We ran r2SCAN on TiTa2Pt in P42/mmc and found that its CIE L* is 85, its a* coordinate in CIELAB color space is -1, its yellowness (b*) is 2 and its chroma C* is 2. We ran r²SCAN+U on CrVO4-type TiPO4 in Cmcm and found that its electric field gradient Vzz at Ti is -4.54 ×10²¹ V/m², its Ti quadrupolar asymmetry parameter ηQ is 0.54, its modulus of the titanium nuclear quadrupole coupling e²Qq/h is 27.1 MHz, its max. NQR freq. (Ti) is 5.63 MHz, its electric field gradient Vzz at P is 0.59 ×10²¹ V/m² and its P quadrupolar asymmetry parameter ηQ is 0.97. We ran r2SCAN on La4Rh3 in R-3m and found that its avg. Bader charge (La) is 1.24 e and its avg. Bader charge (Rh) is -1.65 e. When Pt8As in I4/mmm is calculated with r2SCAN, the R(450 nm) is 70 %, the R(550 nm) is 72 %, the R(633 nm) is 74 % and the R(650 nm) is 73 %. When Sr2MgGa3Al4 in P-4m2 is calculated with r2SCAN, the interband imaginary permittivity ε″ at 3 eV is 21 and the interband imaginary permittivity ε″ at 5 eV is 4.5. We ran r2SCAN on UIr2Si2 in P4/nmm and found that its density is 13.4 g/cc. We ran r²SCAN+rVV10 on GdGePO in R-3m and found that its formation energy is -1.8 eV atom⁻¹. We ran r2SCAN on YBiOSe2 in P4/nmm and found that its Eg (r2SCAN, no SOC) is 0.89 eV. When RbAg2AsSe4 in I222 is calculated with r²SCAN+rVV10, the electric field gradient Vzz at Rb is -0.45 ×10²¹ V/m², the Rb quadrupolar asymmetry parameter ηQ is 0.79, the modulus of the rubidium nuclear quadrupole coupling e²Qq/h is 1.45 MHz, the max. NQR freq. (Rb) is 0.797 MHz, the electric field gradient Vzz at Ag is -13.8 ×10²¹ V/m² and the Ag quadrupolar asymmetry parameter ηQ is 0.17. When Rb3V2Cl9 in P63/mmc is calculated with r²SCAN+U+rVV10, the mh* (ab plane) is 4.3 m_e and the c-axis hole mass mh,c is 3.7 m_e. We ran HSE06 on C11H12O5 in Cc and found that its calculated Eg^dir is 4.91 eV and its calculated SOC-corrected band gap is 4.83 eV. We ran r²SCAN+rVV10 on Sn2BiTe in I41/amd and found that its formation energy is -0.1 eV atom⁻¹.